Calculated properties

Sc2Pt9Zn (space group P4/mmm), neutral H interstitial, 24-atom cell, from the pure elements | r2SCAN+SOC | energy of formation 0.4 eV
Pd6 W1 Zn1 (space group P4/mmm), neutral tungsten antisite on the zinc site (W_Zn), 32-atom supercell | BLYP | DOS within ~0.4 eV of E_F 0.778 states/eV per atom
Al2 B4 N5 P1 (space group R3) | HSE06+D3 | calculated smallest valence-to-conduction band gap at the same k-point 2.819 eV
ScTe3, neutral Te vacancy (6-fold site) in a sheet, 32-atom cell | mBEEF (remark: doubtful) | workfunction 5.1 eV
Co1 Fe2 Ge1 (space group F-43m), copper substitutional on cobalt (Cu_Co), Cu doping level: 25% | OFR2 | DOS within ~0.4 eV of E_F 0.494 states/eV per atom | spin polarization near the Fermi level -4.14 % | net magnetic moment of the simulation cell (spin only) 20.87 μB | maximum spin magnetic moment on a single atom 2.653 μB
MgC2 (space group P42/mnm), Sn substituting for Mg, 1 in 8 | hybrid DFT (HSE06) | calculated largest E_g near the Fermi energy 1.802 eV | calculated ε(lowest unoccupied) − ε(highest occupied) 1.410 eV
In2 Mn1 Ni1 O6 (010) surface (space group P2_1/c), 5.3 Å thick layer | HSEsol | ionization potential 7.2 eV
Cs4Na4Tl4Bi3Sb (space group R3m) | hybrid DFT (HSE06) (remark: doubtful: the result may have an error that comes from the set-up or the analysis) | conduction-band effective mass 0.32 m₀
Cu2 O7 Sr3 (space group I4/mmm), barium substitutional on strontium (Ba_Sr) (9-fold site), on 1 of 12 sublattice sites | DFT (PBEsol) | substitutional energy 0.4 eV
Mg3 N4 Sn1 Sr1 (space group Cm), neutral nitrogen vacancy defect (Vac_N) (site 3 of 4), relative to the pure elements, supercell of 27 atoms | hybrid DFT (HSE06) (remark: doubtful: it includes the strain energy of another functional's geometry) | energy of formation 3.3 eV
At1 Ba1 H1 (space group P4/nmm), neutral hydrogen vacancy defect (Vac_H), 24-atom supercell | MS1 | calculated largest E_g near the Fermi energy 1.856 eV | calculated ε(lowest unoccupied) − ε(highest occupied) 1.075 eV
Ba4SrTa4O15 (space group P-3m1) | DFT (PBEsol) (remark: doubtful: the cell and its end members may not have kept one structure) | ΔH_mix relative to Ba5Ta4O15 (P-3m1) and Sr5Ta4O15 (P-3m1) -0.047 meV atom⁻¹
Al3 Co1 Ru2 (space group Fmmm), zinc substitutional on aluminum (Zn_Al) (next to 2 Co and 6 Ru), on 1 of 12 sublattice sites | DFT (r2SCAN) | substitutional energy 1.7 eV
Fr1 H2 Na1 (100) surface (space group P4/nmm), 13.5 Å thick layer | HISS | calculated E_g 3.7 eV
Au (space group R-3m) | DFT (r2SCAN) | DOS within ~0.4 eV of E_F 0.260 states/eV per atom
Br3 Fr1 Mn1 (space group P6_3/mmc), neutral francium vacancy defect (Vac_Fr), relative to the pure elements, supercell of 30 atoms | DFT (r2SCAN) (remark: not the ground state) | energy of formation 4.4 eV
PdIn (space group P213) | r2SCAN+D3(BJ)-ATM | average volume per atom 18 Å³/atom
C1 Hf3 Sb1 (space group Cmcm), chlorine substitutional on carbon (Cl_C), on 1 of 6 sublattice sites | hybrid DFT (HSE06) | DOS within ~0.4 eV of E_F 0.314 states/eV per atom
Ac1 H6 Rh1 (space group R-3m), cobalt substitutional on rhodium (Co_Rh), on 1 of 4 sublattice sites | hybrid DFT (HSE06) | substitutional energy 1.0 eV
La2GeMoO8 (space group I-4) | r2SCAN-L | calculated largest E_g near the Fermi energy 2.557 eV | calculated ε(lowest unoccupied) − ε(highest occupied) 2.557 eV
Cd1 Hg1 S5 Zn3 (space group Pm) | DFT (r2SCAN) | formation energy -0.7 eV per atom
Au1 Ba1 Sc1 Se3 (010) surface (space group P2_1/m), 10.2 Å thick layer | TASK | conduction band minimum below the vacuum level 3.3 eV
Ba2 H2 Se1 (space group I4/mmm) | hybrid DFT (HSE06) | a-axis length 4.183 Å | lattice parameter c 13.83 Å | ρ_calc 4.882 g/cm³ | mean nearest-neighbour (NN) spacing 2.805 Å | mean interatomic distance between selenium and its 20 nearest neighbouring atoms 3.850 Å
Nb1 Ta1 W2 (space group P4/mmm), titanium substitutional on niobium (Ti_Nb), on 1 of 8 sublattice sites | DFT (r2SCAN) | a-axis length 3.222 Å | lattice parameter c 6.450 Å | mean distance between the dopant and its 8 nearest neighbours 2.792 Å | per-atom volume change ΔV/V_0 -0.302 %